Computed values

* Ge(100)-(2×1), with one OH and one H on each dimer, and every OH on the same side of the row, surface O atom (bonded to Ge, and to Al of the adsorbate; 0.1 Å above the adsorbate-free surface's top heavy atom) beside the adsorbed product of the step O-H* + AlCl3 → O-AlCl2* + HCl, coverage 0.78 per nm²: r2SCAN+rVV10 (remark: the product may have lower forms) r(O-Ge) 1.76 Å, r(O_surf–Al_ads) 1.72 Å